DFT results

r²SCAN run on Ir2In9 (space group P21/c, No. 14) finished: plasma frequency = 2.99 eV, rms Fermi velocity = 5.29 ×10⁵ m/s, resistivity times mean free path = 31.9 ×10⁻¹⁶ Ω m², lowest plasma frequency = 2.33 eV, highest plasma frequency = 3.48 eV, resistivity times mean free path along best axis = 25.5 ×10⁻¹⁶ Ω m²
r²SCAN run on Ba2PdAu7 (space group P-4m2, No. 115) finished: plasma frequency = 3.21 eV, rms Fermi velocity = 7.02 ×10⁵ m/s, resistivity times mean free path = 35.6 ×10⁻¹⁶ Ω m², lowest plasma frequency = 2.90 eV, highest plasma frequency = 3.35 eV, resistivity times mean free path along best axis = 34.7 ×10⁻¹⁶ Ω m²
r²SCAN run on Zr2CoSi (space group Pmc21) finished: plasma frequency = 1.75 eV, rms Fermi velocity = 2.05 ×10⁵ m/s, resistivity times mean free path = 34.9 ×10⁻¹⁶ Ω m², lowest plasma frequency = 1.67 eV, highest plasma frequency = 1.84 eV, resistivity times mean free path along best axis = 33.0 ×10⁻¹⁶ Ω m²
r²SCAN run on MgPt4Ga2Al (space group R-3m, No. 166) finished: plasma frequency = 6.39 eV, rms Fermi velocity = 10.4 ×10⁵ m/s, resistivity times mean free path = 13.0 ×10⁻¹⁶ Ω m², lowest plasma frequency = 5.20 eV, highest plasma frequency = 6.90 eV, resistivity times mean free path along best axis = 11.1 ×10⁻¹⁶ Ω m²